{"compound": "ZrSe2", "system": "sheet", "method": "MS2", "electron affinity [eV]": 5.15}